Computed values

With hybrid DFT (HSE06), we obtain for the Pt₃Al₂(0001) surface in P6₃/mmc (19.4 Å thick) an electron work function of 4.8 eV.